Computed values

We ran RPBE on r2SCAN geometries on the recoil ejection of SiF from the surface of Si(100)-(2×1):Cl surface (one Cl per dimer atom) after substitution of F for Cl at 5.1 sites/nm² (SiF group with 3 Si–Si bonds to the solid and its Si at 1.93 Å below the outermost atom, launched as a whole along the outward normal, 1.18 nm² surface cell, T = 0 K) (remark: the same calculation in r2SCAN missed its lab check on differences between elements' cohesive energies) and found that its frozen-geometry removal energy E_rem of neutral SiF is 5.48 eV.